Crystal & Space group & System & Functional & Remark & Result \\
\hline
tetragonal TiSiO$_4$ & I4$_1$/a & using the ZrSiO$_4$ cell parameters & HSE & - & calculated lowest direct band-gap energy E$_{dir}$ 3.881 eV \\
orthorhombic MgZn$_2$Te$_3$ & Pmn2$_1$ & - & HSE & - & calculated lowest direct band-gap energy E$_{dir}$ 2.462 eV \\
InGa4PAs4 & R3m & at 1 GPa & DD-r2SCANH & - & calculated lowest direct band-gap energy E$_{dir}$ 1.024 eV \\
ZnSnS2 & C2/m & - & r²SCAN & doubtful: the gap is so narrow that the bands may be crossed or inverted & calculated lowest direct band-gap energy E$_{dir}$ 0.965 eV \\
orthorhombic Ga$_5$Sb$_3$Te$_3$ & Pmm2 & using the Al$_5$Sb$_3$Te$_3$ cell parameters & sX-LDA & - & calculated lowest direct band-gap energy E$_{dir}$ 0.359 eV \\
Ca2LiO2Br & R-3m & - & HISS+SOC & - & calculated lowest direct band-gap energy E$_{dir}$ 5.040 eV \\
trigonal K$_3$NaMoWO$_8$ & P3m1 & - & SOGGA & - & calculated lowest direct band-gap energy E$_{dir}$ 4.643 eV \\
monoclinic Ga$_2$AlB$_3$N$_2$P$_4$ & Cm & (001)-plane biaxial strain: -0.75% & r²SCAN & - & calculated lowest direct band-gap energy E$_{dir}$ 0.426 eV \\
cubic BaSrAgBi & F-43m & under 6 GPa pressure & HSE & doubtful: the gap is so narrow that the bands may be crossed or inverted & calculated lowest direct band-gap energy E$_{dir}$ 0.706 eV \\
ZnHgTi2O6 & R3 & - & HSEsol & - & calculated lowest direct band-gap energy E$_{dir}$ 3.977 eV \\
tetragonal MgZnTe$_2$ & P-4m2 & - & HISS & - & calculated lowest direct band-gap energy E$_{dir}$ 2.989 eV \\
cubic NbOsAs & F-43m & - & HSE12 & - & calculated lowest direct band-gap energy E$_{dir}$ 2.474 eV; isotropic shear modulus μ (Hill approximation) 90.49 GPa; Hill-averaged Young's modulus 240.2 GPa; elastic stiffness coefficient c$_{11}$ 331.2 GPa; elastic stiffness coefficient c$_{12}$ 181.9 GPa; elastic stiffness coefficient c$_{44}$ 102.9 GPa \\